We ran DFT-r2SCAN on MgAg₃ZnGa (P2₁/m, monoclinic) and found that its ε″ (interband, 3 eV) is 8.5 and its ε″ (interband, 5 eV) is 2.6.

We ran DFT-HSE06 on KNaRhF₆ (P312, trigonal) and found that its magnitude of the largest Rh magnetic moment within atomic spheres is 0.64 μ_B.

We ran r2SCAN+U shifted to the HSE06 gap on manganic fluoride (P-1, triclinic) and found that its calculated onset energy in excess of the band gap Eg is 0.01 eV, its direct absorption onset at α = 10 μm⁻¹ is 3.50 eV, its absorption coefficient at 589 nm from direct transitions is 0.00 per μm and its theoretical maximum power conversion efficiency of a 0.5 μm thick solar cell from direct absorption is 16.5 %.

We ran DFT-r2SCAN on TlNbV₂O₈ (Pnma, orthorhombic) and found that its average QTAIM atomic volume of Tl is 30.8 Å^3, its average QTAIM atomic volume of Nb is 8.9 Å^3, its average QTAIM atomic volume of V is 7.7 Å^3 and its average QTAIM atomic volume of O is 16.5 Å^3.

When Zr₃Pd₁₂Al (P4/mmm, tetragonal) is calculated with DFT-r2SCAN, the mean imaginary part of the interband dielectric function from 800 to 2500 nm is 19.

When Na₄Dy₃ScTe₈ (R-3m, rhombohedral) is calculated with r2SCAN+rVV10 shifted to the HSE06 gap (remark: 4f levels left out), the calculated onset energy in excess of the band gap Eg is 0.72 eV, the direct absorption onset at α = 10 μm⁻¹ is 2.68 eV, the absorption coefficient at 589 nm from direct transitions is 0.57 per μm and the theoretical maximum power conversion efficiency of a 0.5 μm thick solar cell from direct absorption is 14.3 %.

We ran DFT-r2SCAN on YMgPd₂As₂ (P6₃/mmc, hexagonal) and found that its abs. cross section per particle volume (small sphere in water, 400–700 nm) is 14 μm²/μm³ and its abs. cross section per particle volume (small sphere in water, 700–1350 nm) is 10 μm²/μm³.

We ran DFT-r2SCAN on Y₆Ag₅Sn (Immm, orthorhombic) and found that its average QTAIM atomic volume of Y is 17.3 Å^3, its average QTAIM atomic volume of Ag is 30.5 Å^3 and its average QTAIM atomic volume of Sn is 36.6 Å^3.

We ran DFT-r2SCAN on Ta2Nb3O12 (Pbcn) and found that its magnetic polarization J is 0.029 T and its P(EF) is 47 %.

When RaPuO4(OH)·H2O (P-1) is calculated with r2SCAN+U, the abs(m_spin) on Pu (SOC) is 0.93 μ_B.

When Cs2NaCaBr5 (Cmc21) is calculated with r2SCAN+rVV10, the unsigned quadrupole coupling constant (QCC) of Ca is 1.30 MHz and the highest-frequency Ca NQR line is 0.278 MHz.

When YAg₄Al₈ (I4/mmm, tetragonal) is calculated with DFT-r2SCAN, the Al–Al nearest-neighbor distance is 2.66 Å, the shortest Ag–Al bond length is 2.67 Å and the shortest Y–Al bond length is 3.22 Å.

When Cr4GeC2S (P-6m2) is calculated with DFT-r2SCAN, the zz component of the Ge electric-field-gradient tensor in its principal axis system is -19.1 ×10²¹ V/m², the germanium electric field gradient (EFG) asymmetry parameter is 0.00, the unsigned quadrupole coupling constant (QCC) of Ge is 90.6 MHz, the highest-frequency Ge NQR line is 15.1 MHz, the zz component of the C electric-field-gradient tensor in its principal axis system is 0.18 ×10²¹ V/m² and the carbon electric field gradient (EFG) asymmetry parameter is 0.00.

When Ca2HgSb (Amm2) is calculated with r2SCAN+rVV10, the ρλ figure of merit along the worst transport axis is 156 ×10⁻¹⁶ Ω m².

We ran r2SCAN+U on Zn3Ni2Mn4O12 (C2/c) and found that its elastic stiffness constant C44 is 91.3 GPa, its elastic stiffness constant C55 is 93.5 GPa, its elastic stiffness constant C66 is 89.5 GPa, its elastic stiffness constant C15 is 10.9 GPa, its elastic stiffness constant C25 is -4.7 GPa and its elastic stiffness constant C35 is 5.8 GPa.

When MgScVO₄ (C2/m, monoclinic) is calculated with r2SCAN+U, the calculated density is 3.86 g/cc.

We ran r2SCAN+rVV10 on BaPdP₂ (Amm2, orthorhombic) and found that its abs. cross section per particle volume (small sphere in water, 400–700 nm) is 13 μm²/μm³ and its abs. cross section per particle volume (small sphere in water, 700–1350 nm) is 12 μm²/μm³.

We ran r2SCAN+rVV10 on C₈H₁₆N₂O₁₂Se₂V₂ (P-1, triclinic) and found that its ΔE to next VB (same spin) is 0.08 eV.

When MnAl₂TeO₈ (Cmmm, orthorhombic) is calculated with r2SCAN+U, the elastic stiffness constant C11 is 618 GPa, the elastic stiffness constant C12 is 23.5 GPa, the elastic stiffness constant C13 is 101 GPa, the elastic stiffness constant C22 is 340 GPa, the elastic stiffness constant C23 is 160 GPa and the elastic stiffness constant C33 is 516 GPa.

We ran DFT-r2SCAN on Ir₃Ga (I4/mmm, tetragonal) and found that its shortest Ir–Ga bond length is 2.70 Å and its Ir–Ir nearest-neighbor distance is 2.70 Å.

When Ba₂PdH₂S₁₀O₃₄ (P-1, triclinic) is calculated with DFT-r2SCAN, the average partial charge on barium by Bader partitioning is 1.80 e, the average partial charge on palladium by Bader partitioning is 1.07 e, the average partial charge on hydrogen by Bader partitioning is 0.70 e, the average partial charge on sulfur by Bader partitioning is 3.97 e and the average partial charge on oxygen by Bader partitioning is -1.35 e.

We ran r2SCAN+rVV10 on Cd(BF₄)I (C2/m, monoclinic) and found that its average QTAIM atomic volume of Cd is 18.5 Å^3, its average QTAIM atomic volume of B is 1.0 Å^3, its average QTAIM atomic volume of I is 47.7 Å^3 and its average QTAIM atomic volume of F is 15.4 Å^3.

We ran DFT-r2SCAN on BaCa₂MoN₄ (Pmn2₁, orthorhombic) and found that its electron effective mass is 1.90 m_0.

We ran r2SCAN+rVV10 on Cs3GeCl7 (P4/mbm) and found that its formation energy is -1.82 eV atom⁻¹.